Simulation summary

Si3N4 (space group P63/m, #176) (β-Si3N4-type structure, in tension along [10-11], other stresses relaxed) was studied in DFT (PBEsol) (remark: not checked against measurements; the crystal gives way abruptly), where its engineering tensile strain at the peak stress equals 25 %.
Within LAK, SrCd (space group Pm-3m) (r2SCAN structure) is found to have a mean Fermi velocity of 7.68 ×10⁵ m/s.
Within ωB97M-V/SMD//B3LYP-D4, the cleavage of the Si–O bond by aqueous HF2⁻ in the Si(OH)F2-OSiH3 cluster model of SiO2 (6 further explicit waters, etchant at 1 mol/L, associative path) (remark: this method missed its lab check; the change with temperature is unreliable) is found to have a Gibbs energy barrier at 80 °C (largest rise from the reactants or any minimum reached first, even off the path) of 39.8 kJ/mol and a log10 of the Eyring rate per bond in s⁻¹ (80 °C, 1 mol/L of etchant) of 7.0.
Within PBEsol ΔSCF on r²SCAN+rVV10 geometries, an N atom (bonded to H and 2 C) of intact adsorbed pyrrole on dried amorphous SiO2, with strained, exposed Si and 1.4 free OH per nm² (coverage 0.69 per nm²) (remark: its lab check passed, but had no case like this; one small patch, and a learned potential made the glass; the surface is metastable, as it has a lower form) is found to have a core-level N 1s binding energy (from the vacuum level of the adsorbate-free surface, calibrated to one measured line) of 407.20 eV.